Calculated properties

C10H13NO3 (P-1, #2) was studied in r2SCAN+rVV10, where its d_NN(H–O) equals 0.98 Å, its d_NN(C–H) equals 1.08 Å, its d_NN(O–N) equals 1.32 Å, its d_NN(C–N) equals 1.33 Å and its closest C–C contact distance equals 1.38 Å.
Zr3CoGe2 (Pnma, #62) was studied in r²SCAN, where its Drude plasma energy ħΩ_p equals 1.65 eV, its Fermi-surface rms average of v_F equals 1.84 ×10⁵ m/s, its ρ_0λ product equals 36.7 ×10⁻¹⁶ Ω m², its ω_p,min equals 1.15 eV, its highest plasma frequency ω_p in any direction equals 2.25 eV and its product of resistivity and electron mean free path along the most favourable axis equals 20.9 ×10⁻¹⁶ Ω m².